At the r²SCAN level, SrCaMgS3 in C2/c (on the lattice of SrCaMgSe3) shows a softest optical mode frequency at q = 0 (negative if unstable) of -143.7 1/cm.
At the PET-OMat-S (machine-learned potential) level, trigonal MgTlAsCl6 in P312, no. 149 shows an elastic tensor component C44 of 6.08 GPa, a ν_VRH of 0.319, a polycrystalline longitudinal sound velocity of 2.945 km/s, a polycrystalline transverse sound velocity of 1.518 km/s and a Debye temperature from elastic constants of 162.8 K.